First-principles data

Rb2O4ICl (C2/m) was studied in HSE06, where its cell volume per atom equals 22.0 Å3/atom. Within r²SCAN, a neutral As vacancy (next to 4 Pd, 2 Ti and 2 Zr) in HfZrTiPd4As4 (P1) (33-atom cell) is found to have a calculated occupied-unoccupied gap of 0.000 eV.